Computed values

1. C16 Zr₂Fe(101) surface, 8.3 Å thick film: DFT (r2SCAN) vacuum work function 3.73 eV
2. D03 TaW₃(110) surface, 4.5 Å thick film: DFT (PBEsol) vacuum work function 4.62 eV
3. TaNbS2Se2 (C2/m), sheet, 2 layers: PBE+D3(BJ) vacuum work function 5.00 eV
4. TiIrO4 (I-4m2), (100) surface, 7.7 Å film: DFT (PBE) vacuum work function 5.84 eV
5. VGe2As (R3m), sheet, 2 layers: rev-vdW-DF2 vacuum work function 4.69 eV
6. rock-salt lanthanum monosulphide(001) surface (Fm3̄m, no. 225), 11.6 Å thick film: DFT (PBEsol) vacuum work function 2.22 eV; vs experimental value: LaS (phase not stated): work function = 3.73 eV (1500 K, thermionic emission)
7. TaVC2 (R-3m), (11-20) surface, 7.7 Å film: DFT (PBE) vacuum work function 4.05 eV
8. orthorhombic As1 P1 Ta2(010) surface (Imm2, no. 44), 8.6 Å thick film: DFT (PBE) vacuum work function 4.69 eV
9. Al1 Ge2 Sn1 Y2, thin film exposing the (100) face, film thickness ~10 Å, plane indexed on the ordered lattice: DFT (LDA) vacuum work function 3.42 eV
10. hexagonal Mo1 N2 W1(112̄0) surface (P6₃/mmc, no. 194), 7.2 Å thick film: DFT (PBE) vacuum work function 4.44 eV
11. orthorhombic dicobalt carbide (Co₂C) (Pnnm, no. 58), (001) slab, 7.1 Å thick film: DFT (LDA) vacuum work function 5.52 eV
12. monoclinic Hf1 S2 Se2 Sn1 (P2/m, no. 10), nanosheet, 3 ML: DFT (LDA) vacuum work function 6.13 eV
13. vulcanite (copper(II) telluride), nanosheet, 4 ML: PBE+D3(BJ) vacuum work function 4.42 eV
14. rhombohedral Ir1 Ru1(112̄0) surface (R3̄m, no. 166), 8.0 Å thick film: DFT (PBEsol) vacuum work function 4.68 eV
15. AlB2-type CrB2 (P6/mmm), (11-20) surface, 4.4 Å film: DFT (PBEsol) vacuum work function 5.63 eV; vs experimental value: CrB2 (P6/mmm): work function = 3.18 eV (extrapolated to 0 K from linear high-temperature dependence)
16. fluorite-type nickel disilicide(111) surface, 12.5 Å thick film: DFT (PBE) vacuum work function 4.44 eV; vs experimental value: NiSi2 (Fm-3m): work function = 5.03 eV